DFT results

[rev-vdW-DF2] Bi4PdSe6 in R-3m: density = 7.94 g/cm^3, energy above the convex hull of competing phases = 64 meV/atom, DOS at the Fermi level = 0.02 per eV per atom
[r2SCAN+rVV10, averaged at 300 K] Na3SnSb3Te7 in R3: direction-averaged hole mass = 0.33 m₀
[r²SCAN] InPd2Ti2 in P4/mbm: average volume per atom = 17.0 Å³ per atom
[HSE] KHoS2 in R-3m (remark: 4f levels left out): calculated E_gap = 3.15 eV
[PBEsol with the coupling to phonons] BaPt in P63/mmc: γ = 1.18 mJ/(mol K²)
[r²SCAN] ReRhPt in I4mm: density = 18.51 g/cm^3, energy above the convex hull of competing phases = 10 meV/atom, E_coh per atom = 6.33 eV atom⁻¹, DOS at the Fermi level = 0.66 per eV per atom
[PBE, for the best-conducting or the mean polarisation] SbTeTh in Immm, wavelength: 1064, thickness: 10: ħω_p of the lowest plasmon (most conductive polarisation or polarisation average) = 1.48 eV
[r²SCAN] F6Hg3Sn in P21/c: magnetic moment per atom = 0.00 μB/atom
[PBEsol, at 300 K with vibrations] YRhP in P63/mmc: PBEsol volume at 300 K including vibrational effects = 18.23 Å³ per atom
[r²SCAN] NaPt2Sb2Y in P63/mmc: magnetic moment per atom = 0.00 μB/atom
[r²SCAN] thiospinel MgS4Zr2: density = 3.68 g/cm^3, energy above the convex hull of competing phases = 86 meV/atom, E_coh per atom = 5.28 eV atom⁻¹, DOS at the Fermi level = 0.53 per eV per atom
[r²SCAN] CaGa2O6Si in P21: average volume per atom = 13.9 Å³ per atom